DFT results

tetragonal KN3
functional: the RPA on formation and cohesion (on r2SCAN's orbitals)
formation energy E_f at the RPA level: -0.02 eV per atom
measured: formation enthalpy -0.33 kcal/mol

orthorhombic TlCdK (space group Pnma, No. 62)
functional: r²SCAN
mass density: 6.01 g/cm^3
energy relative to competing phases: 19 meV atom⁻¹
cohesive energy of the solid: 1.48 eV per atom
N(EF): 0.37 per eV per atom